DFT results

Calculations on gaseous WF2 (name: tungsten difluoride) with binary-encounter-Bethe (BEB) theory on Hartree-Fock orbitals with an ωB97M-V threshold (remark: not checked against measurements; Hartree-Fock's electronic state may differ from DFT's; a ground state's spin is unsure) yield a total electron-impact ionization cross section at 10 eV of 0.132 Å², a total electron-impact ionization cross section at 12 eV of 0.508 Å², a total electron-impact ionization cross section at 15 eV of 1.20 Å², a total electron-impact ionization cross section at 20 eV of 2.23 Å², a total electron-impact ionization cross section at 30 eV of 4.09 Å² and a total electron-impact ionization cross section at 50 eV of 5.67 Å².